| Compound | Space group | System | Functional | Remark | Result | observed |
|---|---|---|---|---|---|---|
| monoclinic NaScAs2O7 | C2, no. 5 | -1% biaxial strain in the (001) plane | PBEsol | - | strain energy 1.136 meV atom⁻¹; avg. in-plane stress (+ = tension) -1.230 GPa | - |
| tetragonal Rb2MgGeS4 | I-42m, no. 121 | - | PBEsol | - | static relative permittivity 7.6 | - |
| Mn2Rh3Ge | P-3m1 | at 6 GPa | PBEsol+DMFT | - | largest lasting magnetic moment of any d shell in the paramagnetic regime 3.837 Bohr magnetons; largest instantaneous d-shell magnetic moment 3.954 Bohr magnetons | - |
| rhombohedral CrFeCo4Al2 | R-3m, no. 166 | - | r2SCAN | - | v_t (polycrystal) 3.998 km/s; θ_D^el 589.0 K | - |
| tetragonal Ga2Se2Te | I41md, no. 109 | +0.5% biaxial strain in the (100) plane | MS-PBEl | doubtful | directionally averaged hole effective mass (harmonic mean) 0.545 mₑ | - |
| AlVO4 | Cmcm | - | LDA | - | theoretical E_g (direct) 3.196 eV | - |
| triclinic HgInBr4 | P-1, no. 2 | - | LDA | - | directionally averaged hole effective mass (harmonic mean) 1.217 mₑ | - |
| Ag2ZrWO6 | R3 | - | r2SCAN | doubtful | directionally averaged hole effective mass (harmonic mean) 2.951 mₑ | - |
| orthorhombic MgPb3Se2Te2 | Cmmm, no. 65 | - | r2SCAN | - | cell volume per atom 30.1 Å3/atom | - |
| monoclinic CuCo2CrO4 | C2/m, no. 12 | +2.4% biaxial strain in the (001) plane | PBEsol | - | DOS near E_F (about ±0.2 eV) 0.266 states/eV per atom; degree of spin polarisation around E_F 7.98 %; largest single-site spin moment (m_max) 3.352 Bohr magnetons; avg. in-plane stress (+ = tension) 8.241 GPa | - |
| tetragonal AuAgSn4 | P4/mmm, no. 123 | - | PBEsol | - | cell volume per atom 24.8 Å3/atom | - |
| cubic perovskite KMnCl3 | - | -3% biaxial strain in the (111) plane, other dimensions held | r2SCAN | - | largest single-site spin moment (m_max) 4.420 Bohr magnetons; avg. in-plane stress (+ = tension) -2.965 GPa | unstrained KMnCl3 (orthorhombic, Pnma): ordered moment = 3.78 μB (for Mn, 1.4 K) |
| ZrPtSSe3 | Pm | - | rVV10 | - | incompressibility 41 GPa | - |
| triclinic C6H11NSe5 | P1, no. 1 | at 2 GPa | HSE06+D3 | - | cell volume per atom 11.5 Å3/atom | - |
| orthorhombic PbBrCl | Cmmm, no. 65 | - | r2SCAN | without LO-TO splitting | top zone-centre optical mode 220 cm^-1 | - |
| triclinic WSBr4 | P-1, no. 2 | - | rev-vdW-DF2 | - | average electron effective mass 2.73 mₑ | - |